Br4Cd2F2Zn (#139)
functional: DFT-PBEsol
static k value: 15.9